Simulation summary

compound, symmetry, functional, formation energy from the elements [eV atom⁻¹], measured
orthorhombic PbNb2O6 (lead metaniobate), "Pbcn, No. 60", DFT-HSE06, -2.43, -
monoclinic AlGeO2N, "Cc, No. 9", DFT-r2SCAN, -1.77, -
purple plague (AuAl2), "Fm-3m, No. 225", DFT-r2SCAN, -0.48, formation enthalpy = -30.2 kcal/mol (298 K)
orthorhombic CaMnSiS4, "Cmcm, No. 63", DFT-r2SCAN, -1.29, -
cubic Cs2MnAl(CN)6, "Fm-3m, No. 225", r2SCAN+rVV10, -0.46, -
trigonal Zr5NCl3, "P-3m1, No. 164", DFT-r2SCAN, -1.44, -
trigonal CdGeTe2, "P3m1, No. 156", r2SCAN+rVV10, -0.23, -
trigonal PbSb4Te4, "P-3m1, No. 164", DFT-r2SCAN, -0.17, -
orthorhombic MgTiRuS4, "Imma, No. 74", DFT-r2SCAN, -1.16, -
Si2TeS3, P2221, r2SCAN+rVV10, -0.55, -
Cs2HgSnTe4, I-42m, DFT-r2SCAN, -0.73, -
monoclinic Sc4SbSeBr4, "P2/c, No. 13", DFT-r2SCAN, -1.66, -
monoclinic Hf5MoN6, "C2/m, No. 12", DFT-r2SCAN, -1.64, -
rhombohedral LaPaO4, "R-3m, No. 166", DFT-r2SCAN, -3.99, -
monoclinic PtIrTeSe3, "P2/m, No. 10", DFT-r2SCAN, -0.39, -
tetragonal BeGa2SnN4, "I-42m, No. 121", r2SCAN+rVV10, -0.60, -